Computed values

- Sr₂AuAg [#123]: DFT (r2SCAN) resistivity ρ at 300 K 15 μΩ·cm